When C_O in bixbyite In2O3 (charge +3, spin 1/2, about C1 symmetry, nucleus: In with 3 O at 2.01 to 2.32 Å and 1 C at 2.12 Å, with the most spin) is calculated with HSE06 (remark: this charge is never the stable one; the isotropic part lacks core polarization), the isotropic ¹¹⁵In hyperfine coupling a is 1260 MHz and the axial ¹¹⁵In hyperfine coupling b (A∥ = a + 2b) is 82.7 MHz.